Within DFT (PBEsol), Ni2AuCu (110) (#99) (7.7 Å thick film) is found to have a work function φ of 5.10 eV.
A (100) surface slab of FePt2Ni (≈9 Å thick, Fe → Ru substitution at the outermost Fe sites) was studied in hybrid DFT (HSE06) (remark: doubtful), where its work function φ equals 4.90 eV.
Within DFT (PBEsol), the (110) surface of PdAuIn2 (P4/mmm) (4.7 Å film) (remark: doubtful: the k-mesh, or the interpolation on it, may be too coarse) is found to have a work function φ of 4.53 eV.
Within HISS+SOC, Ta2Ru (101) (#123) (12.1 Å thick film) is found to have a work function φ of 4.17 eV.